Calculated properties

Task: estimate the DFT-r2SCAN result for tetragonal LaTiO3 (I4/mcm, #140).
Answer: near-Fermi-level density of states (DOS, window half-width ≈ 0.4 eV) 0.450 states/eV per atom

Q: What does DFT-r2SCAN give for tetragonal TaNS (P4/nmm, #129)?
A: The incompressibility is 222 GPa.